First-principles data

## TaCl5 + Si2H6 → Ta(SiH3)Cl4 + SiH3Cl (silylation, gas phase)
r2SCAN-D4 on a saddle from the learned potential OrbMol-v2 results
remark: not checked against measurements; DFT didn't confirm this saddle
Eel(TS) − ΣE_el(isolated reactants) for the singlet path: 120.2 kJ mol⁻¹